{"formula": "alluaudite-type NaMn3(HPO4)2(PO4)", "xc": "r²SCAN+U and HSE06", "high-frequency relative permittivity": 2.77, "ionic dielectric constant": 6.31, "optical index n": 1.66, "birefringence": 0.041, "reflectance R (hν < E_g)": 0.062, "electronic part of the polarisability (α_el) [Å³ per formula unit]": 20.3}
{"formula": "BaTi2O5", "sg": "C2/m", "xc": "r2SCAN", "remark": "has imaginary modes", "high-frequency relative permittivity": 5.08, "optical index n": 2.25, "birefringence": 0.151, "reflectance R (hν < E_g)": 0.148, "electronic part of the polarisability (α_el) [Å³ per formula unit]": 14.0, "largest ω_LO among the polar modes [1/cm]": 890}